According to GGA-PBEsol, the neutral boron interstitial (B_i) in Ti2Hf2MoC5 (space group R-3m, no. 166) (40-atom host supercell) has a density of states within about 0.4 eV of the Fermi level of 0.287 states/eV per atom.
At the SOGGA level, a neutral F interstitial in ZnNbF6 (space group R-3) (32-atom cell) (remark: doubtful: the average over energy may be far from the value at the Fermi level itself, and can even change the other way) shows a density of states within about 0.4 eV of the Fermi level of 0.832 states/eV per atom.